When C14H14Cl2Zr in C2/c is calculated with r²SCAN+rVV10, the volume is 10.5 Å³ per atom.
When InUCl4 in C2/c is calculated with r²SCAN+U, the electron mass (at 10° from the normal to the ab plane) is 3.3 m_e, the electron mass (along b) is 4.5 m_e and the electron mass (at 10° from a) is 5.9 m_e.
We ran r²SCAN on SrPdAgSb2 in P4/nmm and found that its mean Bader basin volume (Sr) is 20.2 Å³, its mean Bader basin volume (Pd) is 22.9 Å³, its mean Bader basin volume (Ag) is 22.7 Å³ and its mean Bader basin volume (Sb) is 28.7 Å³.
We ran r²SCAN+rVV10 on C8H16N2O8S2 in P-1 and found that its mean Bader basin volume (C) is 6.1 Å³, its mean Bader basin volume (H) is 3.9 Å³, its mean Bader basin volume (O) is 15.6 Å³, its mean Bader basin volume (N) is 11.6 Å³ and its mean Bader basin volume (S) is 27.9 Å³.